At the DFT-r2SCAN level, Ti2Ni3Ir3 (Pmmm) shows a formation energy of -0.62 eV per atom. At the DFT-r2SCAN level, the (121) PbPd<sub>4</sub>Sb<sub>3</sub> surface (Imm2, orthorhombic) shows a surface energy of 0.76 J/m². According to r²SCAN+rVV10, a (001) slab of BPS<sub>4</sub> (boron thiophosphate) (I222, orthorhombic) has a surface energy of 0.13 J/m². According to DFT-r2SCAN, Ni<sub>13</sub>Co<sub>3</sub> (Amm2, orthorhombic) has a volume of 10.6 Å³ per atom. According to DFT-r2SCAN, CaZrPt2As2 (P63/mmc) has a formation energy of -1.14 eV per atom. When K2WO4 (C2/m) is measured, the density is 4.208 g/cm³ (monoclinic). According to DFT-r2SCAN, K<sub>2</sub>WO<sub>4</sub> (potassium tungstate) (C2/m, monoclinic) has a density of 4.24 g/cm³, an energy above competing phases of -105 meV/atom and a cohesive energy of 5.38 eV/atom. At the DFT-r2SCAN level, the (010) CuGe<sub>2</sub>As<sub>3</sub> surface (Cc, monoclinic) (remark: on (010), next to As and Ge) shows a barrier to splitting gaseous H2 in r2SCAN of 0.545 eV, a transition-state energy for splitting H2 in r2SCAN of 0.55 eV and an energy of H2's fragments side by side in r2SCAN of -0.81 eV. According to r²SCAN+U, CrCu<sub>23</sub>O<sub>24</sub> (P-1, triclinic) has a formation energy of -0.85 eV per atom. According to DFT-r2SCAN, TiZr<sub>2</sub>PbO<sub>8</sub> (P2, monoclinic) has a formation energy of -2.90 eV per atom. At the DFT-r2SCAN level, the (110) ZrSi<sub>26</sub>C<sub>27</sub> surface (F-43m, cubic) shows a surface energy of 2.98 J/m². At the DFT-r2SCAN level, a (001) slab of ZrAs<sub>2</sub> (zirconium diarsenide) (Pnma, orthorhombic) shows a surface energy of 1.11 J/m². According to DFT-r2SCAN, InPd<sub>2</sub>Sc<sub>2</sub> (P4<sub>2</sub>/mnm, tetragonal) has a density of 7.31 g/cm³, an energy above competing phases of -15 meV/atom, a cohesive energy of 4.60 eV/atom and a states at Fermi level of 0.48 per eV per atom. According to band alignment in G0W0 (on r²SCAN's bands), a (010) slab of Ga<sub>2</sub>Te<sub>3</sub> (gallium(III) telluride) (Cc, monoclinic) has an ionisation energy by G0W0 of 5.68 eV, an electron affinity by G0W0 of 4.22 eV, a margin for making hydrogen at pH 7 by G0W0 of -0.19 eV, a margin for making oxygen at pH 7 by G0W0 of 0.43 eV and a limiting margin for splitting neutral water by G0W0 at the most stable face of -0.19 eV. At the B3LYP level, PdZn<sub>24</sub>Ca<sub>7</sub>O<sub>32</sub> (P1, triclinic) shows a density of 4.76 g/cm³ and an energy above competing phases of 99 meV/atom. According to HSE06+D3, Ba3PbBr4F4 (P4mm) has a calculated band gap of 4.95 eV. According to DFT-r2SCAN, CaZn11 (I41/amd) has an energy of the cheapest swap of two unlike atoms of 3.42 eV. At the DFT-r2SCAN level, Y2Al3 (Immm) shows a largest atomic moment of 0.17 μB, a magnetisation of 0.10 T, a size of the spin polarisation at Fermi level of 1 % and a lead of parallel spins over the best other order of 17 meV per magnetic atom. According to DFT-r2SCAN, Mn5Si3O12 (C2/c) (remark: the magnetic order is undecided) has a largest atomic moment of 4.34 μB and a magnetisation of 1.30 T. According to DFT-r2SCAN, D019 GaMn<sub>3</sub> (P6<sub>3</sub>/mmc, hexagonal) has a bulk modulus of 85 GPa. According to DFT-r2SCAN, NpTl<sub>2</sub>F<sub>6</sub> (C2/c, monoclinic) has a mean surface energy of the equilibrium shape of 0.215 J/m², a share of the equilibrium shape on its main form of face of 41 %, a flatness of the equilibrium shape of 1.01, an elongation of the equilibrium shape of 1.53, a sphericity of the equilibrium shape of 0.91 and a formation energy of a 5 nm particle of -3.087 eV per atom. According to r²SCAN+rVV10, the (210) Cd<sub>7</sub>MgTe<sub>8</sub> surface (F-43m, cubic) has a surface energy of 0.58 J/m². According to r²SCAN+U+rVV10, Mg<sub>9</sub>CuO<sub>10</sub> (C2/m, monoclinic) has a largest atomic moment of 0.72 μB, a magnetisation of 0.00 T and a lead of parallel spins over the best other order of -1 meV per magnetic atom. At the DFT-r2SCAN level, Sc5Pt6Cd (Immm) shows a bulk modulus of 145 GPa. According to DFT-r2SCAN, the (120) Pt<sub>2</sub>MoSi<sub>3</sub> surface (Pmc2<sub>1</sub>, orthorhombic) has an adsorption energy of H by r2SCAN of -0.69 eV, an adsorption energy of CO by r2SCAN of -1.80 eV and an adsorption energy of H less that of CO by r2SCAN of 1.11 eV.